First-principles data

At the r²SCAN level, Pd₆Au₅Ge (palladium gold germanide) [Immm, no. 71] shows a mean Bader basin volume (Pd) of 15.2 Å³, a mean Bader basin volume (Au) of 17.8 Å³ and a mean Bader basin volume (Ge) of 12.3 Å³.